Computed values

When In2MnSn2S6 (C2/m) is calculated with MACE-MPA-0 (machine-learned potential) (remark: without LO-TO splitting), the highest zone-center phonon is 284 cm⁻¹.